First-principles data

| crystal | case | theory | remark | result |
|---|---|---|---|---|
| amorphous Si3N4 with 4.3 NH2 and 4.3 NH per nm² | etch step (*N)2Si(OH)2 + H2O(g) + H2O(g) → (*N)Si(OH)3 + *NH + H2O(g) (H2O breaking the Si-N back bond, with a second H2O as the proton's relay; once the site has reacted with 1 H2O), at the Si that starts bonded to O at 1.63, O at 1.66, N at 1.75 and N at 1.79 Å, whose 1.75 Å bond breaks, 1.16 nm² cell | RPBE//r²SCAN+rVV10 | not checked against measurements; its edge-sharing tetrahedra may be unusually reactive; one patch of a glass that a learned potential made; one site of one small amorphous model; the surface is metastable, as it has a lower form | E_rxn (non-interacting products minus non-interacting reactants) 1.11 eV; ΔE (separated reactants → adsorbed products) 1.07 eV |
| dissociation of adsorbed AlCl2I into AlClI* and Cl* on Al-terminated Ni2Al3(10-11) | - | optB88-vdW//rev-vdW-DF2 | this method puts whole depositions too far uphill | ΔEr (each adsorbed species calculated separately) 0.04 eV |
| reaction Ru(cyclo[C(CHCH3)CHCHCHCH])* → Ru* + cyclo[C(CHCH3)CHCHCHCH]* on Ru/Si-terminated CsCl-type RuSi(110) precovered with 12.3 Si per nm² | A = 0.97 nm² | RPBE//rev-vdW-DF2 | this method puts whole depositions too far uphill; the surface itself rearranges | ΔEr (each adsorbed species calculated separately) 0.03 eV |
| the reaction N2H4* → 2 NH2* on Ru(0001) precovered with 2.9 CH2CHCH2 per nm² | 1.02 nm² cell | rev-vdW-DF2 | not checked against measurements | ΔEr (each adsorbed species calculated separately) -1.97 eV |
| the reaction CH3OH* → CH2OH* + H* on Rh(211) precovered with 2.8 CH2CHCH2 per nm² | 1.07 nm² cell | RPBE//rev-vdW-DF2 | not checked against measurements | ΔEr (each adsorbed species calculated separately) 0.23 eV |
| hydroxylated (010) surface of β-Ga2O3 with terminal and bridging OH densities of 5.8 and 5.8 nm⁻², respectively | reaction O-H* + Ga(NMe2)3 → O-Ga(NMe2)2* + HNMe2 (first ligand exchange), surface supercell of 1.37 nm² | ωB97M-V//r²SCAN+rVV10 | not checked against measurements; other bonds change too | ΔE_rxn from the separated reactants to the adsorbed products, prior to desorption -1.91 eV |
| the reaction CH2OH* → CHOH* + H* on Ir(100) | - | rev-vdW-DF2 | not checked against measurements | ΔEr (each adsorbed species calculated separately) -0.57 eV |
| surface reaction CH3C(O)O* + O* ⟶ CH2C(O)O* + OH* on the Pt(111) slab | - | rev-vdW-DF2 | not checked against measurements | ΔEr (each adsorbed species calculated separately) 0.63 eV |
| the reaction ZrCl4* + AlCl2* → AlCl3* + ZrCl3* on Al-terminated D023-ZrAl3(110) | - | r²SCAN+rVV10//rev-vdW-DF2 | this method puts whole depositions too far uphill | ΔEr (each adsorbed species calculated separately) 0.53 eV |
| α-cristobalite SiO2(101) with 4.9 single silanols per nm² | reaction O-Ru(C5H5)* + O3 → O-Ru(C5H5O3)* (oxidant's insertion; following O-H* + RuCp2 → O-Ru(C5H5)* + CpH; the grafted Ru is bonded to one O and one OH of the surface), 1.63 nm² cell | r²SCAN+rVV10 | not checked against measurements | product energy referenced to the separated reactants -1.42 eV |
| C–H bond cleavage in adsorbed cyclopentadienyl to give cyclo[CCHCHCHCH]* + H* on Si/Ti-terminated Ti5Si3(0001) | - | RPBE//rev-vdW-DF2 | not checked against measurements; the program warned about an electronic state | ΔEr (each adsorbed species calculated separately) -0.69 eV |
| H2* → 2 H* on acac-precovered Mo(110) (2.3 acac/nm²) | 1.75 nm² cell, acac: acetylacetonate | r²SCAN+rVV10//rev-vdW-DF2 | not checked against measurements; the layer has a lower arrangement that the search missed | ΔEr (each adsorbed species calculated separately) -1.16 eV |
| reaction AlH(hfac)* → AlH* + hfac* on Al/Cu-terminated θ-CuAl2(101) | hfac: hexafluoroacetylacetonate | rev-vdW-DF2 | this method puts whole depositions too far uphill; the surface itself rearranges | ΔEr (each adsorbed species calculated separately) 0.92 eV |
| the reaction SiH2I2* → SiHI2* + H* on Si-terminated tetragonal WSi2(112) precovered with 6.4 CH per nm² | 1.24 nm² cell | RPBE//rev-vdW-DF2 | not checked against measurements; the surface itself rearranges; the layer rearranges into a higher form than its reference, and a lower one may exist | ΔEr (each adsorbed species calculated separately) -0.82 eV |
| Ge(001) surface with a 2×1 surface unit cell and H termination | reaction GeCl4(g) + H* → GeCl3* + HCl(g) (exchange with a surface group; the two bonds swap partners) at a surface Ge atom, surface supercell of 2.56 nm² | r²SCAN+rVV10 | not checked against measurements | reaction energy with both reactants and products at infinite separation -0.46 eV |
| adsorbate-free Pd(111) | reaction ZnEt2 → ZnEt* + Et* (dissociative adsorption), surface supercell of 1.05 nm² | RPBE//r²SCAN+rVV10 | not checked against measurements; its electronic state is in doubt | product energy referenced to the separated reactants -0.89 eV; energy change from the separated reactants to the product, at the best site located -1.05 eV |
| Hf(NH3)I3(a) → Hf(NH2)I3(a) + H(a) on HfN(100)-Hf/N | - | rev-vdW-DF2 | this method puts whole depositions too far uphill | ΔEr (each adsorbed species calculated separately) -1.72 eV |
| GeS2 in the amorphous state | reaction S-S + HBr → S-Br + H-S of one molecule with one S-S bond, averaged over 3 representative bonds | rev-vdW-DF2 on r²SCAN+rVV10 geometries | the same calculation in r2SCAN+rVV10 missed its lab check on reaction energies; a learned potential made the glass; many such bonds gave no path | energy of the product minus that of the free molecule plus the empty glass 0.26 eV |
| GaN(10-10) surface with one NH2 on every surface Ga atom and one H on every surface N atom | etch step *Ga + *NH2 + HI(g) → *Ga-I + NH3(g) (HI turning NH2 into NH3), in-plane cell area of 0.99 nm² | HSE06-D3(BJ)//r²SCAN+rVV10 | not checked against measurements | E_rxn (non-interacting products minus non-interacting reactants) -1.25 eV; ΔEr for the most favorable site identified (isolated reactants → isolated products) -1.35 eV |
| elementary step *CH3C(CH3)NC(CH2)NCH(CH2)CH2 → *CH3C(CH2)NC(CH2)NCH(CH2)CH2 + *H on the Ni/Si-terminated (010) facet of NiSi in the cell setting with b < a < c | - | rev-vdW-DF2 | not checked against measurements | ΔEr (each adsorbed species calculated separately) -0.70 eV |
| reaction Co(Cp)* → Co(cyclo[CCHCHCHCH])* + H* on Co/Si-terminated CoSi2(110) | - | rev-vdW-DF2 | this method puts whole depositions too far uphill | ΔEr (each adsorbed species calculated separately) 0.21 eV |
| bond scission in CH2OH* yielding CHOH* + H* on Si-terminated HfSi(210) (axes chosen so that b < c < a) | - | RPBE//rev-vdW-DF2 | not checked against measurements | ΔEr (each adsorbed species calculated separately) 0.21 eV |
| (0001) surface of titanium carrying 3.4 Cl per nm² on the terrace | etch step *TiCl3 + *Cl → TiCl4(g) (the Ti is an adatom, and takes Cl from the terrace), cell area 1.19 nm² | RPBE//r²SCAN+rVV10 | not checked against measurements; its electronic state is in doubt; r2SCAN+rVV10's magnetism here may be an artefact | ΔEr for forming the separated products 3.49 eV; reaction energy with the product kept adsorbed in its lowest-energy geometry found 0.73 eV; desorption energy of the gaseous product relative to its most stable adsorbed state found 2.76 eV |
| Si(001) 2×1 surface with the first layer replaced by Ge, without co-adsorbates | reaction Si2H5* → SiH(SiH3)* + H* (decomposition of an adsorbed fragment; the group's H moves to a surface Ge atom that is two bonds from its site, and its Si atom bonds to a surface Ge atom that is two bonds from its site) at the two atoms of one dimer (Ge-Si2H5 and Ge-H), surface supercell of 2.36 nm² | HSE06-D3(BJ)//r²SCAN+rVV10 | not checked against measurements; the reference surface relaxed to a lower form | reaction energy to the product at the most stable site found -0.14 eV |
| Si2H6(ads) → SiH3SiH2(ads) + H(ads) on Si-terminated PtSi(011), axes b < a < c, at an Si precoverage of 15.8 nm⁻² | A = 1.58 nm² | rev-vdW-DF2 | not checked against measurements; the surface itself rearranges; the layer rearranges into a lower form than its reference; an adsorbed state may be short-lived; the search may have missed a lower arrangement of the layer | ΔEr (each adsorbed species calculated separately) -1.32 eV |
| fragmentation of surface-bound Si3H8 into SiH3SiH2 and SiH3 adsorbates on Si-terminated TaSi2(10-12) after preadsorption of 6.5 × 10¹⁴ I atoms/cm² | A = 1.53 nm² | rev-vdW-DF2 | not checked against measurements; the surface itself rearranges; an adsorbed state may be short-lived; it may split as it lands; the layer rearranges into a higher form than its reference, and a lower one may exist; the search may have missed a lower arrangement of the layer | ΔEr (each adsorbed species calculated separately) 1.46 eV |
| fluorine-terminated diamond(111), one F atom per top C | etch step (*C)3CF + F(g) → (*C)2CF2 + *C• (F• breaking the C-C back bond), cell area 0.88 nm² | HSE06-D3(BJ)//r²SCAN+rVV10 with a CCSD(T) cluster correction | not checked against measurements; its electronic state is in doubt | energy of reaction, separated reactants to product 4.94 eV |
| SiCl2I* → SiCl2* + I* on the Sc/Si-terminated ScSi(010) surface (lattice constants c < a < b) | - | RPBE//rev-vdW-DF2 | not checked against measurements | ΔEr (each adsorbed species calculated separately) -1.13 eV |
| dissociation of adsorbed CH3C(O)CHC(CH2)O into CH3CCHC(CH2)O* and O* on Al-terminated NiAl(100) | - | optB88-vdW//rev-vdW-DF2 | not checked against measurements | ΔEr (each adsorbed species calculated separately) -0.47 eV |
| reaction Cu(P(CH3)3)(Cp)* → Cu(Cp)* + P(CH3)3* on Cu(111) | - | optB88-vdW//rev-vdW-DF2 | this method puts whole depositions too far uphill | ΔEr (each adsorbed species calculated separately) -0.25 eV |
| the reaction Al(C2H5)2* + RuF5* → Al(C2H5)2F* + RuF4* on Al/Ru-terminated RuAl(110) | - | rev-vdW-DF2 | this method puts whole depositions too far uphill | ΔEr (each adsorbed species calculated separately) -1.60 eV |
| amorphous InGaZnO4 surface with 6.9 OH groups per square nanometer | reaction OH* + aniline → NHPh* + H2O (surface group's replacement), simulation cell of area 1.16 nm² | RPBE//r²SCAN+rVV10 | not checked against measurements; one patch of a glass that a learned potential made; other bonds change too | E_rxn (non-interacting reactants to non-interacting products) 1.10 eV; ΔE for desorption of the volatile product 0.21 eV |